Simulation summary

Crystal	Case	Theory	Remark	Result
amorphous InGaZnO_x (In/Ga/Zn molar ratio 3/1/1)	O atom (bonded to 1 In and 2 Ga; 3.20 Å from the defect) at an O vacancy holding two H (charge +2; as one H on metal and a hydroxyl; the missing O was bonded to 3 In and 1 Ga; nearest metals Ga at 1.7 Å, In at 2.3 Å, In at 2.6 Å, In at 2.9 Å and In at 3.3 Å)	HSE06 on r2SCAN geometries	such values missed their lab check; a learned potential made the glass	nuclear quadrupole coupling constant C_Q of ¹⁷O 5.17 MHz
step in which adsorbed CH2CHCH2 and adsorbed O react to give adsorbed CH2CCH2 and adsorbed OH on Ru(0001)	-	RPBE//rev-vdW-DF2	-	activation barrier with respect to the separately adsorbed reactants 1.45 eV